Computed values

Ba3La4O9 (space group R3), P substituting for O (site 3 of 3), 1 in 18 | r2SCAN+D3(BJ)-ATM | net spin magnetisation per cell: 1 Bohr magnetons | highest spin moment of any atom: 0.624 Bohr magnetons
Sr3Ti2SnO9 (space group P-3m1), Fe replacing Ti, 1 in 4 | PBEsol (remark: doubtful: the moment doesn't fit the electron count, so bands are partly filled on this k-mesh) | net spin magnetisation per cell: 3.44 Bohr magnetons | highest spin moment of any atom: 2.689 Bohr magnetons
Sr3Sn2O7 (space group Cmcm), In replacing Sr (5-fold site), 1 in 6 | r2SCAN+D3(BJ)-ATM (remark: doubtful) | net spin magnetisation per cell: 0.375 Bohr magnetons | highest spin moment of any atom: 0.128 Bohr magnetons
CsVMo2O8 (space group P-3), W replacing Mo, 1 in 6 | HSE06 | net spin magnetisation per cell: 6 Bohr magnetons | highest spin moment of any atom: 1.799 Bohr magnetons
TlCr5S8 (space group C2/m), neutral vacancy on the S sublattice (site 1 of 4), 28-atom cell | B3LYP (remark: not the ground state) | net spin magnetisation per cell: 32 Bohr magnetons | highest spin moment of any atom: 3.283 Bohr magnetons
orthorhombic antiperovskite Sr3SiO, As replacing Si, 1 in 8 | r²SCAN (remark: doubtful) | net spin magnetisation per cell: 0.493 Bohr magnetons | highest spin moment of any atom: 0.008 Bohr magnetons
CrPO5 (space group Cc), W replacing Cr, 1 in 4 | r²SCAN | net spin magnetisation per cell: 4 Bohr magnetons | highest spin moment of any atom: 1.631 Bohr magnetons
Ga6PAs2Sb3 (space group Cm), neutral vacancy on the Ga sublattice (next to 2 As and 2 Sb), 36-atom cell | BEEF-vdW (remark: doubtful) | net spin magnetisation per cell: 0.006 Bohr magnetons | highest spin moment of any atom: 0.000 Bohr magnetons
BaBe2N2 (space group I4/mcm), neutral N self-interstitial, 30-atom cell | r²SCAN | net spin magnetisation per cell: 1 Bohr magnetons | highest spin moment of any atom: 0.302 Bohr magnetons
In4Se3S (space group P3m1), Br substituting for Se (site 3 of 3), 8.33% Br | rev-vdW-DF2 (remark: doubtful: the moment doesn't fit the electron count, so bands are partly filled on this k-mesh) | net spin magnetisation per cell: 0.556 Bohr magnetons | highest spin moment of any atom: 0.039 Bohr magnetons
beta-Li3TaO4, Sn replacing Ta, 1 in 4 | EV93 | net spin magnetisation per cell: 0.998 Bohr magnetons | highest spin moment of any atom: 0.280 Bohr magnetons
SrBeSbH (space group P3m1), neutral Be interstitial, 72-atom cell | optB88-vdW (remark: doubtful) | net spin magnetisation per cell: 0.230 Bohr magnetons | highest spin moment of any atom: 0.030 Bohr magnetons
MoSCl3 (space group P-1), Se substituting for Cl (site 2 of 3), 1 in 24 | LDA | net spin magnetisation per cell: 7 Bohr magnetons | highest spin moment of any atom: 0.914 Bohr magnetons
B1 ZnO, neutral vacancy on the Zn sublattice, 32-atom cell | PBEsol | net spin magnetisation per cell: 1.906 Bohr magnetons | highest spin moment of any atom: 0.114 Bohr magnetons
InGaAl4P6 (space group P3m1), neutral In-on-P antisite (site 5 of 6), 36-atom cell | r²SCAN (remark: doubtful: the moment doesn't fit the electron count, so bands are partly filled on this k-mesh) | net spin magnetisation per cell: 1.75 Bohr magnetons | highest spin moment of any atom: 0.243 Bohr magnetons
wolframite-type NiMoO4, Ca replacing Mo, 12.5% Ca | mBEEF (remark: not the ground state) | net spin magnetisation per cell: 12 Bohr magnetons | highest spin moment of any atom: 1.616 Bohr magnetons